Computed values

Task: estimate the result of a mean-field microkinetic model on r2SCAN+rVV10//rev-vdW-DF2 (worse than guessing on published processes) for thermal ALD of NiSi on Ni/Si-terminated NiSi(010) (axes b < a < c) from Ni(CH2CHCH2)Cp, then SiCl4, then H2 (doses: 10 Pa for 2 s then 100 Pa for 10 s then 100 Pa for 10 s, with 5 s purges) (remark: this model missed its lab check; growth from the precursor alone may be false; the precursor already loosens a ligand as it lands; the model has no sink for the precursor's carbon, so any that stays limits growth; saturation is unsure, as dense layers rebuild the surface; self-limited growth, off the film's composition, with solid C favoured; not yet steady).
Answer: net Ni growth per cycle (200 °C) 1.6 atoms/nm² and net Si growth per cycle (200 °C) 0.00 atoms/nm²